{"formula": "La-doped antipolar orthorhombic Pbca HfO2 with 6.25% La on the cation sites and 1.56% charge-compensating O vacancies on the O sites", "case": "epitaxial constraint: polar phase (111), biaxial strain -3%, orientation of lowest energy for this phase, 1 SQS, Hf30La2O63", "xc": "r2SCAN+rVV10", "remark": "not checked against measurements", "pseudocubic lattice parameter, shortest axis [Å]": 4.962, "b_pc (a_pc ≤ b_pc ≤ c_pc) [Å]": 5.031, "longest pseudocubic lattice parameter [Å]": 5.198}